Simulation summary

## monoclinic CoO₆ReSr₂ (P2₁/c), (010)-oriented surface, slab thickness = 8.3 Å
r2SCAN results
remark: not the ground state; doubtful
net magnetization: 0.27 μB per atom

## Mg2Au3Bi (P4/mmm), (101) surface, 6.3 Å film
r²SCAN+SOC results
remark: doubtful
density of states within about 0.2 eV of the Fermi energy: 0.389 states/eV per atom

## trigonal Ag₅Al (P-3m1), (11-20)-oriented surface, slab thickness = 8.7 Å
HSE06 results
remark: doubtful: it includes the strain energy of another functional's geometry
surface energy γ: 0.93 J m-2

## orthorhombic BrGaS (Pmn2₁), two-dimensional (2D) nanosheet, 2-layer
TASK results
valence band maximum below the vacuum level: 7.13 eV

## tetragonal Pd₂Sc₃ (P4/mbm), (100)-oriented surface, slab thickness = 7.3 Å
PBEsol results
density of states within about 0.2 eV of the Fermi energy: 1.252 states/eV per atom

## Al8Si (I4/mmm), (101) surface, 7.2 Å film
HSE06 results
computed bandgap energy: 0.00 eV

## rhombohedral Ba₂NiZn (R3m)
PBEsol results
elastic tensor component C13: 7.73 GPa
elastic tensor component C33: 22.57 GPa
elastic tensor component C44: 4.00 GPa
Voigt-Reuss-Hill Poisson ratio ν_VRH: 0.333
polycrystalline longitudinal sound velocity: 2.354 km s⁻¹
aggregate shear-wave velocity V_S: 1.178 km s⁻¹

## ScCuSe2 (P3m1), (11-20) surface, 15.5 Å film
HISS results
computed bandgap energy: 2.23 eV

## orthorhombic AlGaInSb₃ (Amm2), Ge_{Al}, site fraction 1/4
r²SCAN+rVV10 results
density of states within about 0.4 eV of the Fermi energy: 0.330 states/eV per atom

## SrRh2Zn (R-3m)
r2SCAN results
V/N: 22.2 Å³ per atom

## rhombohedral Ca₂Mg₄Zn (R-3m)
r2SCAN results
formation energy from the elements: -0.06 eV/atom

## Ta5Ti2C7 (R-3m)
GAM results
density of states within about 0.4 eV of the Fermi energy: 0.306 states/eV per atom

## tetragonal CoCuNiTi (P4mm), (110)-oriented surface, slab thickness = 6.3 Å
PBEsol results
mean NN distance: 2.411 angstrom
film thickness measured between the outermost atomic centers: 4.255 angstrom
shortest interatomic distance d_min: 2.351 angstrom

## Sc3Zr2Co2, (001) film, about 15 Å thick (on the ordered crystal's own axes), with Lu for the outermost Sc
PBEsol results
density of states within about 0.2 eV of the Fermi energy: 1.286 states/eV per atom

## orthorhombic NbO₅V (Pnma), Hf_{Nb}, site fraction 1/4
r²SCAN+rVV10 results
remark: doubtful: the moment doesn't fit the electron count, so bands are partly filled on this k-mesh
total magnetization of the cell: 0.503 μ_B
maximum spin magnetic moment on a single atom: 0.265 μ_B

## monoclinic Hf₂S₈TiZr (Pm)
rev-vdW-DF2 results
V/N: 21.3 Å³ per atom